Simulation summary

r2SCAN run on LiFe6PdN2 (space group P42/mmc) finished: calculated band gap = 0.00 eV
r2SCAN run on half-Heusler LiCdAs (space group F-43m) finished: mean atomic volume = 20.6 Å³/atom
r2SCAN+U run on Co2VO4 (space group P41) finished: net spin moment = 0.14 μB per atom [observed: Co2VO4 (spinel, Fd-3m): saturation moment per atom 0.03 μB (4 K)]
r2SCAN+rVV10 run on Mo2CF2 (space group R-3m) finished: density ρ = 6.97 g/cm3, formation energy with respect to competing phases = 351 meV/atom, atomisation energy per atom = 5.41 eV atom⁻¹, total DOS at the Fermi energy = 0.40 per eV per atom
r2SCAN run on Rb3ZnP2H (space group Cm) finished: optical dielectric constant calculated with r2SCAN = 3.54
rev-vdW-DF2 run on PaTe3 (space group P21/m) finished: density ρ = 8.03 g/cm3, formation energy with respect to competing phases = -42 meV/atom, total DOS at the Fermi energy = 0.80 per eV per atom
HSE06 run on CaGa3N3 (space group P3m1) finished: calculated band gap = 2.55 eV
r2SCAN+U run on cobalt trifluoride (space group Ibam) finished: maximum altermagnetic spin splitting = 0.30 eV, mean altermagnetic spin-splitting energy ⟨ΔE⟩ = 0.061 eV, altermagnetic (AM) stabilisation energy ΔE = min(E_non-AM) − min(EAM) = 59.2 meV per magnetic atom